rev-vdW-DF2//r²SCAN+rVV10 predicts that Et2O adsorbed on α-cristobalite SiO2(101) with 4.9 single silanols per nm² (molecular adsorption, coverage 0.61 nm⁻²) (remark: the same calculation in r2SCAN+rVV10 missed its lab check) has an adsorption energy, negative when adsorption is favourable of -0.73 eV.

rev-vdW-DF2//r²SCAN+rVV10 predicts that Ni(MeCp)2 adsorbed on hydroxylated α-Al2O3(0001), with 15.3 bridging OH per nm² (molecular adsorption, coverage 0.73 nm⁻²) (remark: not checked against measurements) has an adsorption energy, negative when adsorption is favourable of -0.70 eV.

r²SCAN+rVV10 gives AlCl3 over chlorinated rutile TiO2(110) bearing Cl at 2.6 nm⁻² in terminal and 2.6 nm⁻² in bridging sites (molecular adsorption, coverage 0.87 nm⁻²) (remark: not checked against measurements; depends on the slab's thickness; counts from the monomer, though the vapour can be largely dimers) an adsorption energy, negative when adsorption is favourable of -1.77 eV.

HSE06-D3//r²SCAN+rVV10 gives CoCp(CO)2 adsorbed on β-Si3N4(0001) with 6.0 OH and 6.0 NH per nm² (molecular adsorption, coverage 0.67 nm⁻²) (remark: not checked against measurements; the surface is metastable, as it has a lower form) an adsorption energy, negative when adsorption is favourable of -0.64 eV.

ωB97M-V//r²SCAN+rVV10 predicts that SiH3 on an unpassivated Ge(100) wafer surface, p(2×2) with buckled dimers (molecular adsorption, coverage 0.78 nm⁻²) (remark: the same calculation in r2SCAN+rVV10 missed its lab check) has an adsorption energy, negative when adsorption is favourable of -2.52 eV.

rev-vdW-DF2 gives SiH3F on the mixed cobalt/silicon-terminated CoSi (100) surface (remark: this method missed its lab check; some starts fell apart, so it may be short-lived) a surface binding energy of the adsorbate, Eb (negative if bound) of -1.16 eV and an E_form (ref. HF(g), SiH4(g), H2(g)) of -2.27 eV.

r²SCAN+rVV10 gives AlMe2Cl adsorbed on zinc-blende ZnS(110), with one H2S for each top Zn, a third of them split into SH and H (coverage 0.82 per nm², intact) (remark: not checked against measurements; counts from the monomer, though the vapour can be largely dimers) an adsorption energy, negative when adsorption is favourable of -1.31 eV.

ωB97M-V//r²SCAN+rVV10 predicts that AsH3 adsorbed on a free monolayer of h-BN (coverage 0.74 per nm², intact) (remark: not checked against measurements) has an adsorption energy, negative when adsorption is favourable of -0.23 eV.